Within PBEsol ΔSCF on HSE06 geometries, an O atom (bonded to 3 Al at 1.78 to 1.93 Å; 2.6 Å into the amorphous Al2O3 from the interface) in a stack of Al2O3-covered, arsenic-terminated GaAs(001) (remark: atoms' shifts narrowly missed their lab check; one small model of the interface) is found to have a core-level O 1s binding-energy shift (relative to the mean line inside the amorphous Al2O3) of 0.04 eV, an initial-state part of the O 1s shift (relative to the mean line inside the amorphous Al2O3) of 0.26 eV and a final-state (screening) part of the O 1s shift (relative to the mean line inside the amorphous Al2O3) of -0.22 eV. An O atom (neighbours Ga at 1.89 Å (which has 4 O), In at 2.22 Å (5 O), In at 2.23 Å (5 O), In at 2.44 Å (6 O); 1.75 Å from the defect) at an O vacancy (charge +2; the missing O was bonded to 2 In and 1 Ga; nearest metals Ga at 2.0 Å, In at 2.0 Å, In at 2.9 Å, In at 3.4 Å and Ga at 3.5 Å) in amorphous In-Ga-Zn oxide (In:Ga:Zn = 1:2:1) was studied in LAK ΔSCF on r2SCAN geometries (remark: not checked against measurements; a learned potential made the glass; includes a lasting rearrangement of the glass; without the cell's charged background, about 0.2 eV higher per unit of positive charge), where its core-level O 1s binding-energy shift (relative to its element's mean in the defect-free film) equals 0.88 eV. Within RPBE ΔSCF on r2SCAN+rVV10 geometries, an O atom (bonded to H and C, and to Ru of the surface; donating an H bond to O) of intact adsorbed EtOH on Ru(0001) with a quarter monolayer of atomic oxygen adsorbed at hcp hollows in a (2×2) arrangement (at a coverage of 0.99/nm²) (remark: not checked against measurements) is found to have a core-level O 1s binding-energy shift (relative to O bonded to H and C in gaseous EtOH, after adding the adsorbate-free surface's work function) of -0.64 eV. An O atom (in C6H15O3Si; bonded to C and Si, and to Ir of the surface) of reacted Si(OEt)4 (split into C6H15O3Si (on Ir and O) and C2H5O (on Ir)) on 0.25 ML O(fcc)/Ir(111)-(2×2) (at a coverage of 0.98/nm²) was studied in r2SCAN ΔSCF on r2SCAN+rVV10 geometries (remark: not checked against measurements; other products may be lower), where its core-level O 1s binding-energy shift (relative to O bonded to C and Si in gaseous Si(OEt)4, after adding the adsorbate-free surface's work function) equals 0.00 eV, its initial-state part of the O 1s shift (relative to O bonded to C and Si in gaseous Si(OEt)4, after adding the adsorbate-free surface's work function) equals 2.63 eV and its final-state (screening) part of the O 1s shift (relative to O bonded to C and Si in gaseous Si(OEt)4, after adding the adsorbate-free surface's work function) equals -2.63 eV. An O atom (neighbours In at 2.06 Å (which has 6 O), In at 2.12 Å (5 O), In at 2.13 Å (6 O), In at 2.18 Å (6 O)) in amorphous In-Ga-Zn oxide (In:Ga:Zn = 3:2:1) (defect-free, quenched sample 1) was studied in r2SCAN ΔSCF (remark: not checked against measurements; a learned potential made the glass), where its core-level O 1s binding-energy shift (relative to its element's mean in the defect-free film) equals -0.38 eV. An O atom (bonded to 2 Si at 1.72 to 1.73 Å and 1 Al at 1.97 Å; 0.2 Å into the amorphous Al2O3 from the interface) in a stack of Al2O3 on Si(001) was studied in r2SCAN ΔSCF on HSE06 geometries (remark: atoms' shifts narrowly missed their lab check; one small model of the interface), where its core-level O 1s binding-energy shift (relative to the mean line inside the amorphous Al2O3) equals 0.70 eV. Within HSE06 ΔSCF on r2SCAN geometries, lanthanum substituting for aluminum (La_Al) in alpha-aluminium oxide (charge 0, atom: O with 3 Al at 1.83 to 1.94 Å and 1 La at 2.48 Å, 2.5 Å from the defect) (remark: such values missed their lab check) is found to have a core-level O 1s binding-energy shift (relative to the perfect crystal) of -0.57 eV. An O atom (bonded to 1 Al at 1.84 Å and 2 Ga at 1.84 to 1.94 Å; 0.5 Å into the amorphous Al2O3 from the interface) in a stack of amorphous Al2O3/amorphous InGa3Zn2O8 heterostructure was studied in HSE06 ΔSCF (remark: atoms' shifts narrowly missed their lab check; one small model of the interface; includes this model's interface dipole), where its core-level O 1s binding-energy shift (relative to the mean line inside the amorphous InGa3Zn2O8) equals 0.22 eV. An O atom (neighbours Ga at 1.82 Å (which has 4 O), In at 2.11 Å (5 O), In at 2.27 Å (6 O); 2.36 Å from the defect) at interstitial H (charge -1; as H on metal; nearest metals In at 2.0 Å, Ga at 2.1 Å, In at 2.2 Å, Ga at 2.6 Å and Ga at 3.0 Å) in amorphous mixed oxide of indium, gallium and zinc in the atomic proportions 2:2:1 was studied in LAK ΔSCF on r2SCAN geometries (remark: not checked against measurements; a learned potential made the glass; usually not the lowest form at this charge; without the cell's charged background, about 0.2 eV higher per unit of positive charge), where its core-level O 1s binding-energy shift (relative to its element's mean in the defect-free film) equals -0.42 eV. Within r2SCAN ΔSCF, an O atom (of a hydroxyl; neighbours In at 2.27 Å (which has 5 O), In at 2.39 Å (6 O), In at 2.43 Å (6 O); H at 0.976 Å; 0.98 Å from the defect) at interstitial H (charge +1; as a hydroxyl; nearest metals In at 2.4 Å, In at 2.5 Å, In at 2.6 Å, In at 2.8 Å and In at 3.3 Å) in amorphous In-Zn oxide (In:Zn = 5:1) (remark: a learned potential made the glass; without the cell's charged background, about 0.2 eV higher per unit of positive charge) is found to have a core-level O 1s binding-energy shift (relative to its element's mean in the defect-free film) of 1.28 eV. An O atom (neighbours Ga at 1.83 Å (which has 4 O), Zn at 1.89 Å (4 O), Zn at 1.95 Å (4 O)) in amorphous mixed oxide of indium, gallium and zinc in the atomic proportions 1:1:2 (defect-free, melt-quenched sample 1) was studied in LAK ΔSCF on r2SCAN geometries (remark: not checked against measurements; a learned potential made the glass), where its core-level O 1s binding-energy shift (relative to its element's mean in the defect-free film) equals -0.17 eV. Within r2SCAN ΔSCF, the vacancy–vacancy complex (V_O–V_O) in indium gallium zinc oxide (space group P2/m) (Ga and Zn ordered in rows, charge +2, on the O site with 1 Zn at 1.98 Å and 3 In at 2.15 to 2.17 Å, atom: O with 2 Ga at 1.89 to 1.93 Å and 2 Zn at 2.04 to 2.09 Å, 4.3 Å from the defect) (remark: such values missed their lab check) is found to have a core-level O 1s binding-energy shift (relative to the same site in the perfect crystal) of 0.97 eV, a core-level O 1s binding-energy shift (relative to the mean over O's sites in the perfect crystal) of 1.24 eV, an initial-state part of the O 1s shift (relative to the same site in the perfect crystal) of 1.00 eV and a final-state (screening) part of the O 1s shift (relative to the same site in the perfect crystal) of -0.03 eV. Within HSE06 ΔSCF, an O atom (bonded to 2 Si at 1.63 to 1.64 Å with an angle of 138°; 3.4 Å from the defect's centre; 0.1 Å into the Si from the interface) at a Si dangling bond (backed by three Si, a centre of the Pb family) (charge -1; 1.1 Å into the Si from the interface) in a stack of (001)Si/SiO2 structure (model no. 4) (remark: atoms' shifts narrowly missed their lab check; one small model of the interface; includes this model's interface dipole) is found to have a core-level O 1s binding-energy shift (relative to the mean line inside the amorphous SiO2 without the defect) of -1.81 eV. An O atom (neighbours Ga at 1.89 Å (which has 4 O), In at 2.14 Å (6 O), Ga at 2.18 Å (5 O), In at 2.37 Å (6 O); 2.63 Å from the defect) at interstitial H (charge -1; as H on metal; nearest metals Ga at 1.8 Å, In at 2.0 Å, In at 2.7 Å, In at 3.1 Å and In at 3.4 Å) in amorphous In-Ga oxide (In:Ga = 1:1) was studied in r2SCAN ΔSCF (remark: not checked against measurements; a learned potential made the glass; usually not the lowest form at this charge; includes a lasting rearrangement of the glass; without the cell's charged background, about 0.2 eV higher per unit of positive charge), where its core-level O 1s binding-energy shift (relative to its element's mean in the defect-free film) equals -0.28 eV. The O atom (of those within 4 Å) whose 1s level changes most at an O vacancy (charge +2) in a-In-Zn-O (cation ratio In:Zn = 1:2) was studied in r2SCAN ΔSCF (remark: not checked against measurements; a learned potential made the glass; without the cell's charged background, about 0.2 eV higher per unit of positive charge; some sites aren't minima in HSE06; some sites include a lasting rearrangement of the glass), where its core-level O 1s binding-energy shift (relative to its element's mean in the defect-free film, mean over 8 sites) equals 0.37 eV, its core-level O 1s binding-energy shift (relative to its element's mean in the defect-free film, lowest of 8 sites) equals 0.12 eV and its core-level O 1s binding-energy shift (relative to its element's mean in the defect-free film, highest of 8 sites) equals 0.54 eV. Within HSE06 ΔSCF on r2SCAN geometries, strontium substituting for zirconium (Sr_Zr) in monoclinic zirconium oxide (space group P21/c) (charge -2, atom: O with 2 Zr at 1.95 to 2.06 Å and 1 Sr at 2.30 Å, 2.3 Å from the defect) (remark: such values missed their lab check) is found to have a core-level O 1s binding-energy shift (relative to the same site in the perfect crystal) of -0.93 eV and a core-level O 1s binding-energy shift (relative to the mean over O's sites in the perfect crystal) of -1.18 eV. Within r2SCAN ΔSCF on r2SCAN+rVV10 geometries, an O atom (in C3H8ClOSi; bonded to H and Si; donating an H bond to O) of the adsorbed product of the step O-Si(nPr)Cl2* + H2O → O-Si(nPr)Cl(OH)* + HCl (earlier: Si(nPr)Cl3 binds at O-H and loses Cl as HCl) on amorphous SiO2 surface at a coverage of 4.1 OH per nm² (at a coverage of 0.69/nm²) (remark: not checked against measurements; one small patch, and a learned potential made the glass; the surface is metastable, as it has a lower form; the product may have lower forms) is found to have a core-level O 1s binding-energy shift (relative to O bonded to 2 H in gaseous H2O) of -1.70 eV, an initial-state part of the O 1s shift (relative to O bonded to 2 H in gaseous H2O) of 0.44 eV and a final-state (screening) part of the O 1s shift (relative to O bonded to 2 H in gaseous H2O) of -2.14 eV. Within r2SCAN ΔSCF, an O atom (bonded to 2 Si at 1.60 to 1.63 Å with an angle of 156°; 2.5 Å from the defect's centre; 4.5 Å into the amorphous SiO2 from the electrode's outer plane) at F on O's site (2.1 Å into the amorphous SiO2 from the electrode's outer plane) in a stack of amorphous HfO2/amorphous SiO2 stack sandwiched between TiN(001) electrodes with 1.7 additional oxygen atoms/nm² (remark: atoms' shifts narrowly missed their lab check; one small model of the interface) is found to have a core-level O 1s binding-energy shift (relative to the same atom without the defect) of 0.69 eV. Within PBEsol ΔSCF on HSE06 geometries, an O atom (bonded to 1 Ga at 1.96 Å, 2 Zn at 1.98 to 2.12 Å and 1 In at 2.09 Å; 2.9 Å from the defect's centre; 2.8 Å into the amorphous InGaZnO4 from the interface) at an O vacancy with added 2 F (charge 0; 2.0 Å into the amorphous InGaZnO4 from the interface) in a stack of SiO2 on InGaZnO4 (both amorphous, model 2) (remark: atoms' shifts narrowly missed their lab check; one small model of the interface) is found to have a core-level O 1s binding-energy shift (relative to the mean line inside the amorphous InGaZnO4 without the defect) of -0.34 eV, an initial-state part of the O 1s shift (relative to the mean line inside the amorphous InGaZnO4 without the defect) of -0.37 eV and a final-state (screening) part of the O 1s shift (relative to the mean line inside the amorphous InGaZnO4 without the defect) of 0.03 eV. Within LAK ΔSCF on r2SCAN geometries, an O atom (neighbours Ga at 1.92 Å (which has 4 O), Ga at 1.97 Å (4 O), In at 2.18 Å (5 O); 2.51 Å from the defect) at an O vacancy (charge +2; the missing O was bonded to 1 In and 2 Ga; nearest metals Ga at 2.3 Å, In at 2.3 Å, Ga at 2.8 Å, Ga at 3.2 Å and Ga at 3.2 Å) in amorphous mixed oxide of indium, gallium and zinc in the atomic proportions 1:3:2 (remark: not checked against measurements; a learned potential made the glass; without the cell's charged background, about 0.2 eV higher per unit of positive charge) is found to have a core-level O 1s binding-energy shift (relative to its element's mean in the defect-free film) of 0.56 eV. Within HSE06 ΔSCF on r2SCAN geometries, an O atom (of a hydroxyl; neighbours In at 2.14 Å (which has 6 O), In at 2.19 Å (6 O); H at 0.979 Å; 0.98 Å from the defect) at interstitial H (charge -1; as a hydroxyl; nearest metals Zn at 2.2 Å, In at 2.4 Å, In at 2.6 Å, In at 2.7 Å and Ga at 3.0 Å) in amorphous mixed oxide of indium, gallium and zinc in the atomic proportions 3:1:2 (remark: a learned potential made the glass; metals trap two of the electrons, and in HSE06 such forms are almost never as stable as charge +1; without the cell's charged background, about 0.2 eV higher per unit of positive charge) is found to have a core-level O 1s binding-energy shift (relative to its element's mean in the defect-free film) of 0.49 eV. Ru on Hf's site in monoclinic HfO2 (space group P21/c) (charge -2, atom: O with 3 Hf at 2.11 to 2.20 Å and 1 Ru at 2.34 Å, 2.3 Å from the defect) was studied in PBEsol ΔSCF on r2SCAN geometries (remark: such values missed their lab check), where its core-level O 1s binding-energy shift (relative to the same site in the perfect crystal) equals -0.84 eV and its core-level O 1s binding-energy shift (relative to the mean over O's sites in the perfect crystal) equals -0.60 eV. Within LAK ΔSCF on r2SCAN geometries, an O atom (neighbours Ga at 1.85 Å (which has 4 O), Zn at 2.01 Å (4 O), Zn at 2.04 Å (3 O), Zn at 2.29 Å (4 O); 3.11 Å from the defect) at an O vacancy (charge 0; the missing O was bonded to 1 In and 2 Zn; nearest metals Zn at 1.6 Å, Zn at 1.7 Å, In at 1.9 Å, Zn at 3.0 Å and Zn at 3.0 Å) in amorphous mixed oxide of indium, gallium and zinc in the atomic proportions 1:3:6 (remark: not checked against measurements; a learned potential made the glass) is found to have a core-level O 1s binding-energy shift (relative to its element's mean in the defect-free film) of -0.21 eV. An O atom (neighbours Ga at 1.83 Å (which has 4 O), Ga at 1.86 Å (3 O), In at 2.21 Å (6 O); 2.3 Å from the defect) at an O vacancy (charge 0; the missing O was bonded to 3 Ga; nearest metals Ga at 1.6 Å, Ga at 1.7 Å, Ga at 2.4 Å, Ga at 2.8 Å and Ga at 3.2 Å) in amorphous mixed oxide of indium, gallium and zinc in the atomic proportions 1:4:1 was studied in LAK ΔSCF on r2SCAN geometries (remark: not checked against measurements; a learned potential made the glass), where its core-level O 1s binding-energy shift (relative to its element's mean in the defect-free film) equals -0.01 eV. An O atom (neighbours In at 2.16 Å (which has 6 O), In at 2.16 Å (6 O), In at 2.18 Å (5 O), In at 2.32 Å (6 O)) in a-In-Zn-O (cation ratio In:Zn = 1:3) (defect-free, melt-quenched sample 1) was studied in HSE06 ΔSCF on r2SCAN geometries (remark: not checked against measurements; a learned potential made the glass), where its core-level O 1s binding-energy shift (relative to its element's mean in the defect-free film) equals -0.20 eV. Within HSE06 ΔSCF, an O atom (bonded to 3 Hf at 2.04 to 2.21 Å; 5.4 Å into the amorphous HfO2 from the interface) in a stack of amorphous La2O3/amorphous HfO2 heterostructure (remark: atoms' shifts narrowly missed their lab check; one small model of the interface; includes this model's interface dipole) is found to have a core-level O 1s binding-energy shift (relative to the mean line inside the amorphous La2O3) of 1.14 eV. An O atom (bonded to 2 Si at 1.59 to 1.65 Å with an angle of 163°; 1.6 Å from the defect's centre; 0.4 Å into the amorphous SiO2 from the interface) at a Si dangling bond (backed by one Ge, one O and one Si) (charge +1; 1.0 Å into the Si0.5Ge0.5 from the interface) in a stack of SiO2/Si0.5Ge0.5(001) strained to Si was studied in HSE06 ΔSCF (remark: atoms' shifts narrowly missed their lab check; one small model of the interface; the alloy is an ordered stand-in), where its core-level O 1s binding-energy shift (relative to the same atom without the defect) equals 0.85 eV. Within r2SCAN ΔSCF, an O atom (of a hydroxyl; neighbours In at 2.20 Å (which has 5 O), Zn at 2.27 Å (4 O), In at 2.49 Å (6 O); H at 0.977 Å; 0.98 Å from the defect) at interstitial H (charge +1; as a hydroxyl; nearest metals Zn at 2.6 Å, In at 2.6 Å, In at 2.6 Å, Zn at 3.0 Å and Ga at 3.0 Å) in amorphous mixed oxide of indium, gallium and zinc in the atomic proportions 2:1:1 (remark: a learned potential made the glass; without the cell's charged background, about 0.2 eV higher per unit of positive charge) is found to have a core-level O 1s binding-energy shift (relative to its element's mean in the defect-free film) of 1.53 eV. An O atom (bonded to 2 Al at 1.75 to 1.77 Å and 1 Ga at 2.17 Å; 4.9 Å from the defect's centre; 1.8 Å into the amorphous Al2O3 from the interface) at an O vacancy (charge 0; 2.8 Å into the amorphous In3GaZn2O8 from the interface) in a stack of amorphous Al2O3/amorphous In3GaZn2O8 heterostructure was studied in PBEsol ΔSCF on HSE06 geometries (remark: atoms' shifts narrowly missed their lab check; one small model of the interface; includes a wider rearrangement of the stack), where its core-level O 1s binding-energy shift (relative to the same atom without the defect) equals 1.03 eV, its initial-state part of the O 1s shift (relative to the same atom without the defect) equals 1.25 eV and its final-state (screening) part of the O 1s shift (relative to the same atom without the defect) equals -0.22 eV. Within LAK ΔSCF on r2SCAN geometries, an O atom (neighbours Ga at 1.84 Å (which has 5 O), Ga at 1.85 Å (4 O), Ga at 1.94 Å (5 O), Ga at 2.30 Å (5 O)) in amorphous Ga-Zn oxide (Ga:Zn = 5:1) (defect-free, quenched sample 2) (remark: not checked against measurements; a learned potential made the glass) is found to have a core-level O 1s binding-energy shift (relative to its element's mean in the defect-free film) of -0.09 eV. Within HSE06 ΔSCF, an O atom (bonded to 2 Hf at 2.08 to 2.23 Å and 2 Zr at 2.14 to 2.27 Å; 2.6 Å from the defect's centre; 5.1 Å into the orthorhombic Hf0.5Zr0.5O2 from the interface) at an O vacancy (charge +2; 5.7 Å into the orthorhombic Hf0.5Zr0.5O2 from the interface) in a stack of amorphous SiO2 with an orthorhombic Hf0.5Zr0.5O2(100) overlayer (remark: atoms' shifts narrowly missed their lab check; one small model of the interface; the alloy is an ordered stand-in; atoms move off their sites; the defect has rebonded away from its first site) is found to have a core-level O 1s binding-energy shift (relative to the mean line inside the orthorhombic Hf0.5Zr0.5O2 without the defect) of 0.51 eV. An O atom (neighbours Ga at 1.94 Å (which has 5 O), Ga at 2.00 Å (5 O), In at 2.18 Å (5 O), In at 2.22 Å (6 O)) in amorphous In-Ga-Zn oxide (In:Ga:Zn = 4:2:3) (defect-free, quenched sample 1) was studied in HSE06 ΔSCF on r2SCAN geometries (remark: not checked against measurements; a learned potential made the glass), where its core-level O 1s binding-energy shift (relative to its element's mean in the defect-free film) equals 0.05 eV.